Q: What does DFT-LDA give for M'-yttrium orthotantalate (space group P2/c, no. 13) (+3% (100) biaxial strain)?
A: The hole mass (harmonic mean over directions) is 1.786 m_e, the energy relative to the unstrained cell is 18.41 meV/atom and the mean in-plane stress, positive in tension is 7.916 GPa.

Task: estimate the r2SCAN meta-GGA result for ordered Mg0.5Cd0.25Zn0.25O (space group Pm, no. 6) (remark: doubtful).
Answer: hole mass (harmonic mean over directions) 0.994 m_e

Q: What does TPSS give for GeSi7C8 (space group Pm)?
A: The hole mass (harmonic mean over directions) is 0.663 m_e.

Q: What does DFT-LDA give for ordered MoSSe0.75Te0.25 (space group P3m1, no. 156) (remark: doubtful: the gap is so narrow that the bands may be inverted)?
A: The hole mass (harmonic mean over directions) is 1.760 m_e.

Q: What does DFT (PBE) give for LiBiF6 (lithium hexafluorobismuthate) (space group R-3, no. 148) (remark: doubtful)?
A: The hole mass (harmonic mean over directions) is 6.886 m_e.

Q: What does DFT (PBEsol) give for GeN4Si2 (space group Cc, no. 9) (-2.25% (001) biaxial strain, out-of-plane dimension fixed) (remark: doubtful)?
A: The hole mass (harmonic mean over directions) is 1.276 m_e.

Task: estimate the r²SCAN+rVV10 result for cubic perovskite AlBiO3 (space group Pm-3m, no. 221) (remark: doubtful).
Answer: hole mass (harmonic mean over directions) 1.194 m_e

Task: estimate the DFT (PBEsol) result for BaO6PbTi2 (space group I4mm, no. 107).
Answer: hole mass (harmonic mean over directions) 0.863 m_e